First-principles data

Task: estimate the MACE-MPA-0 (machine-learned potential) result for Nb4Al2BC (space group P312) (remark: without LO-TO splitting).
Answer: top zone-centre optical mode 606 cm⁻¹